DFT results

amorphous InGaZnO$_{4}$ with 6.9 OH groups per square nanometer, reaction O-H* + O-Hf(NEtMe)3* → (O)2Hf(NEtMe)2* + HNEtMe (later ligand exchange; following O-H* + Hf(NEtMe)4 → O-Hf(NEtMe)3* + HNEtMe; the grafted Hf is bonded to two O of the surface), 1.16 nm² simulation cell
functional: r2SCAN+rVV10
remark: this method missed its lab check on barriers; a higher saddle may lie on the way; may be largely strain; one patch of a glass that a learned potential made
activation barrier (from the start of the path): 0.31 eV
reverse barrier (from the adsorbed products): 0.31 eV

amorphous SiO2 with 4.1 OH per nm², reaction AlMe3 → AlC2H6* + CH3* (AlMe3 = trimethylaluminium), 1.45 nm² cell
functional: ωB97M-V//r2SCAN+rVV10
remark: r2SCAN+rVV10 missed its lab check on barriers; one patch of a glass that a learned potential made; the slab has a lower form
activation barrier (from the adsorbed state): 2.64 eV
transition-state energy (relative to the separated reactants): 1.55 eV

clean (110) face of GaP, reaction Mg(C5H5)2(g) → MgC5H5* + C5H5* (dissociative adsorption; MgC5H5 goes to the P atom and C5H5 to the Ga atom) at two bonded surface atoms (bare Ga and bare P), 1.25 nm² simulation cell
functional: RPBE//r2SCAN+rVV10
remark: r2SCAN+rVV10 missed its lab check on barriers; the saddle covers only part of the step
activation barrier (from the adsorbed state): 0.73 eV
transition-state energy (relative to the separated reactants): 0.96 eV
reverse barrier: 0.29 eV
overall barrier (largest rise from any state to a later one): 0.96 eV

Ge monolayer on Si(001)-(2×1), bare except at the reaction site, reaction Cl* + H* → HCl(g) (recombinative desorption) at the two atoms of one dimer (Ge-Cl and Ge-H), 2.36 nm² simulation cell
functional: rev-vdW-DF2//r2SCAN+rVV10
remark: r2SCAN+rVV10 missed its lab check on barriers
activation barrier: 1.44 eV
reverse barrier (from the adsorbed products): 0.06 eV
overall barrier (largest rise from any state to a later one, desorption included): 1.66 eV

Si(100)-(2×1) passivated with one H per dimer atom (two per dimer), etch step (*Si)SiF3 + HF(g) + H2O(g) → *SiH + H2O(g) + SiF4(g) (HF breaking the last Si-Si back bond, with H2O as the proton's relay; once the site has reacted with 2 HF), in-plane supercell area: 1.18 nm2
functional: ωB97M-V//r2SCAN+rVV10
remark: r2SCAN+rVV10 missed its lab check on barriers
activation barrier (from the adsorbed state): 1.56 eV
transition-state energy (relative to the separated reactants): 0.76 eV
reverse barrier (from the adsorbed products): 2.77 eV

clean GaN(10-10), reaction AsH3(g) → AsH2* + H* (dissociative adsorption; AsH2 goes to the Ga atom and H to the N atom) at two bonded surface atoms (bare Ga and bare N), 1.32 nm² cell
functional: ωB97M-V//r2SCAN+rVV10
remark: r2SCAN+rVV10 missed its lab check on barriers; a higher saddle may lie on the way
activation barrier (from the adsorbed state): 0.92 eV
transition-state energy (relative to the separated reactants): 0.06 eV
reverse barrier: 2.67 eV

Ge(110), with one H on each top Ge atom, etch step (*Ge)(*GeH)2GeH + HBr(g) → (*Ge)(*GeH)2GeBr + H2(g) (HBr replacing H), 1.36 nm² cell
functional: r2SCAN+rVV10
remark: this method missed its lab check on barriers
activation barrier (from the adsorbed state): 1.13 eV
transition-state energy (relative to the separated reactants): 0.97 eV
reverse barrier (from the adsorbed products): 1.27 eV

monolayer MoS2, with one top S in 16 missing, etch step HF(g) → F (on 1 Mo) + H (on 2 Mo) (HF splitting its H-F bond, starting over Mo and S), lateral cell size: 1.40 nm²
functional: rev-vdW-DF2//r2SCAN+rVV10
remark: not checked against measurements
activation barrier (from the adsorbed state): 0.49 eV
transition-state energy (relative to the separated reactants): 0.29 eV
reverse barrier: 0.37 eV

clean (110) face of In$_{0.5}$Ga$_{0.5}$P, reaction PH3(g) → PH2* + H* (dissociative adsorption; PH2 goes to the Ga atom and H to the P atom) at two bonded surface atoms (bare Ga and bare P), 1.36 nm² simulation cell
functional: rev-vdW-DF2//r2SCAN+rVV10
remark: r2SCAN+rVV10 missed its lab check on barriers; one random arrangement of the alloy
activation barrier (from the adsorbed state): 1.15 eV
transition-state energy (relative to the separated reactants): 0.48 eV
reverse barrier: 1.17 eV

amorphous Si$_{3}$N$_{4}$ slab with NH$_{2}$ and NH densities of 4.3 and 4.3 nm⁻² bearing the N-MoO$_{2}$Br* species left when MoO$_{2}$Br$_{2}$ reacts with N-H* and gives off HBr, reaction MoO2Br* + H2 → MoHOBr(OH)*, 1.16 nm² periodic slab model
functional: rev-vdW-DF2//r2SCAN+rVV10
remark: not checked against measurements; a lower path may exist; its edge-sharing tetrahedra may be unusually reactive; one patch of a glass that a learned potential made; the precursor's own reaction is doubtful; the slab has a lower form
activation barrier (from the adsorbed state): 1.95 eV
transition-state energy (relative to the separated reactants): 1.84 eV

bare hexagonal La2O3(0001), reaction HfCl4 → HfCl3* + Cl* (dissociative adsorption), 1.20 nm² simulation cell
functional: HSE06-D3(BJ)//r2SCAN+rVV10
remark: r2SCAN+rVV10 missed its lab check on barriers; a lower path may exist; the saddle may be that of another motion
activation barrier (from the adsorbed state): 0.68 eV
transition-state energy (relative to the separated reactants): -2.65 eV
reverse barrier: 0.04 eV

TiN(111), with a full layer of O in the places of the next N, and H on one O in three, carrying the product of O-H* + MoO2Cl2 → O-MoO2Cl* + HCl, reaction MoO2Cl* + H2 → (MoO2Cl·H2)* (with its H-H bond parted), 0.93 nm² periodic slab model
functional: RPBE//r2SCAN+rVV10
remark: not checked against measurements; includes a surface proton's move; other bonds change too
activation barrier (from the adsorbed state): 1.95 eV